## Ru(EtCp)2 adsorbed on α-cristobalite SiO2(101) with 2.4 OSiMe3 and 2.4 OH per nm², molecular adsorption, coverage 0.61 nm⁻²
ωB97M-V//r2SCAN+rVV10 results
remark: not checked against measurements; one of several forms of this termination
adsorption energy (negative if bound): -0.75 eV